Simulation summary

At the r2SCAN + SOC level, Na3Ag(NO3)4 in R32 shows a spin splitting of the valence band of 69 meV, a k-linear spin-splitting coefficient of the valence band of 0.23 eV Å and a CB spin splitting of 0.00 meV.
At the DFT (r2SCAN) level, orthorhombic Al3 Ca4 Zn1 in Pmm2, No. 25 shows a width of the energy range where the principal components of Re ε differ in sign of 0.00 eV and an absorptive part ε2 of the interband dielectric function averaged from 800 to 2500 nm of 28.
According to DFT (r2SCAN), hexagonal Ge4 La1 Pd6 in P-6m2, No. 187 has a mean Bader charge on lanthanum atoms of 1.58 e, a mean Bader charge on palladium atoms of -0.38 e and a mean Bader charge on germanium atoms of 0.18 e.
At the DFT (r2SCAN) level, La2AcPuO8 in P2/m shows a conduction-band effective mass at 17° from the normal to the (001) plane of 3.1 m0 and an electron effective mass at 17° from the a axis of 7.6 m0.